Within LAK on r²SCAN geometries, an O atom (bonded to 1 In and 2 Ga at 1.89 to 2.13 Å) in amorphous In-Ga-Zn-O (In:Ga:Zn = 1:2:1) (defect-free quenched configuration #4) (remark: such values missed their lab check; a learned potential made the glass) is found to have an electric quadrupole coupling constant C_Q of the O-17 nucleus of 5.49 MHz.
Within r²SCAN with semicore states, an O atom (bonded to 2 In and 1 Ga at 1.82 to 2.11 Å) in amorphous In-Ga-Zn-O (In:Ga:Zn = 4:2:3) (defect-free quenched configuration #2) (remark: such values missed their lab check; a learned potential made the glass) is found to have an electric quadrupole coupling constant C_Q of the O-17 nucleus of 3.99 MHz.
An O atom (neighbours Zn at 2.03 Å (which has 4 O), In at 2.15 Å (5 O), In at 2.21 Å (5 O), In at 2.28 Å (6 O); 2.7 Å from the defect) at an O vacancy (charge 0; the missing O was bonded to 1 In and 3 Zn; nearest metals Zn at 1.7 Å, Zn at 1.8 Å, Zn at 2.1 Å, In at 2.2 Å and Zn at 2.9 Å) in amorphous In-Zn oxide (In:Zn = 1:5) was studied in HSE06 on r²SCAN geometries (remark: such values missed their lab check; a learned potential made the glass; it may ionize in a larger cell), where its electric quadrupole coupling constant C_Q of the O-17 nucleus equals -1.33 MHz and its quadrupolar asymmetry equals 0.81.
An O atom (bonded to 1 In and 2 Ga; 3.13 Å from the defect) at an O vacancy (charge 0; the missing O was bonded to 1 In and 2 Ga; nearest metals Ga at 1.6 Å, Ga at 1.7 Å, In at 2.2 Å, In at 3.3 Å and Ga at 3.5 Å) in a-InGaO (In:Ga = 1:2) was studied in LAK on r²SCAN geometries (remark: such values missed their lab check; a learned potential made the glass), where its electric quadrupole coupling constant C_Q of the O-17 nucleus equals 4.39 MHz.
An O atom (bonded to 1 In and 2 Zn; 2.90 Å from the defect) at an O vacancy holding two H (charge 0; as two H on metals; the missing O was bonded to 1 In, 1 Ga and 1 Zn; nearest metals Ga at 2.0 Å, Zn at 2.2 Å, In at 2.2 Å, Ga at 3.0 Å and Zn at 3.7 Å) in InGaZnO$_{4}$ in a low-density amorphous state at 4.75 g/cm³ was studied in HSE06 on r²SCAN geometries (remark: such values missed their lab check; a learned potential made the glass), where its electric quadrupole coupling constant C_Q of the O-17 nucleus equals 5.52 MHz.
An O atom (bonded to 2 In and 1 Zn at 1.90 to 2.15 Å) in amorphous In-Ga-Zn-O (In:Ga:Zn = 2:1:1) (defect-free quenched configuration #2) was studied in LAK on r²SCAN geometries (remark: such values missed their lab check; a learned potential made the glass), where its electric quadrupole coupling constant C_Q of the O-17 nucleus equals 2.29 MHz.
Within DFT (r2SCAN), an O atom (neighbours Zn at 2.06 Å (which has 5 O), In at 2.15 Å (5 O), In at 2.16 Å (6 O), In at 2.24 Å (6 O); 2.68 Å from the defect) at interstitial H (charge -1; as H on metal; nearest metals In at 1.9 Å, In at 1.9 Å, Zn at 2.7 Å, In at 3.2 Å and In at 3.3 Å) in amorphous In-Ga-Zn-O (In:Ga:Zn = 3:2:1) (remark: such values missed their lab check; a learned potential made the glass; usually not the lowest form at this charge) is found to have an electric quadrupole coupling constant C_Q of the O-17 nucleus of 1.99 MHz and a quadrupolar asymmetry of 0.68.
An O atom (bonded to 3 In and 1 Ga; to 2 In, 1 Ga and 1 Zn without the defect; 2.73 Å from the defect) at interstitial H (charge -1; as H on metal; nearest metals Zn at 1.7 Å, Zn at 1.8 Å, In at 2.6 Å, In at 2.9 Å and Ga at 3.0 Å) in amorphous In-Ga-Zn-O (In:Ga:Zn = 5:1:6) was studied in HSE06 on r²SCAN geometries (remark: such values missed their lab check; a learned potential made the glass; usually not the lowest form at this charge; the sign means little, as η is near 1), where its electric quadrupole coupling constant C_Q of the O-17 nucleus equals -1.77 MHz.